* Nb2WMo2 [I4/mmm]: DFT (PBE) elastic tensor component C33 389.3 GPa, elastic tensor component C44 79.27 GPa, Poisson's ratio (Voigt–Reuss–Hill average) 0.320, aggregate compressional wave velocity VP 5.647 km s⁻¹, isotropic aggregate VS 2.907 km s⁻¹, Debye temperature (elastic) 379.4 K
* SnGeSeTe [R3m]: DFT (PBE) elastic tensor component C33 35.91 GPa, elastic tensor component C44 24.67 GPa, Poisson's ratio (Voigt–Reuss–Hill average) 0.230, aggregate compressional wave velocity VP 3.243 km s⁻¹, isotropic aggregate VS 1.921 km s⁻¹, Debye temperature (elastic) 208.2 K
* AlO4ScZn [R3m, no. 160]: DFT (PBEsol) elastic tensor component C33 274.6 GPa, elastic tensor component C44 52.20 GPa, Poisson's ratio (Voigt–Reuss–Hill average) 0.410, aggregate compressional wave velocity VP 7.069 km s⁻¹, isotropic aggregate VS 2.762 km s⁻¹, Debye temperature (elastic) 414.9 K
* Nb2Cr2CN [P4mm]: DFT-LDA elastic tensor component C33 565.3 GPa, elastic tensor component C44 126.2 GPa, Poisson's ratio (Voigt–Reuss–Hill average) 0.263, aggregate compressional wave velocity VP 8.289 km s⁻¹, isotropic aggregate VS 4.703 km s⁻¹, Debye temperature (elastic) 702.4 K
* GeMoSi [I4mm, no. 107]: DFT (PBEsol) elastic tensor component C33 432.7 GPa, elastic tensor component C44 181.8 GPa
* CrMoN2 [P63/mmc]: DFT (PBE) (remark: doubtful) elastic tensor component C33 774.6 GPa, elastic tensor component C44 208.5 GPa, Poisson's ratio (Voigt–Reuss–Hill average) 0.248, aggregate compressional wave velocity VP 8.845 km s⁻¹, isotropic aggregate VS 5.116 km s⁻¹, Debye temperature (elastic) 809.9 K
* Ta2N [P-31m]: DFT (r2SCAN) elastic tensor component C33 502.5 GPa, elastic tensor component C44 172.4 GPa, Poisson's ratio (Voigt–Reuss–Hill average) 0.277, aggregate compressional wave velocity VP 5.732 km s⁻¹, isotropic aggregate VS 3.184 km s⁻¹, Debye temperature (elastic) 445.2 K [experiment: Ta2N (phase not stated): Debye temperature 231 K]
* Ag2NbO6Ta [R3, no. 146]: DFT (PBEsol) elastic tensor component C33 240.1 GPa, elastic tensor component C44 31.39 GPa, maximum phonon frequency at Γ (simulation cell) 882.0 cm⁻¹, Poisson's ratio (Voigt–Reuss–Hill average) 0.391, aggregate compressional wave velocity VP 5.276 km s⁻¹, isotropic aggregate VS 2.236 km s⁻¹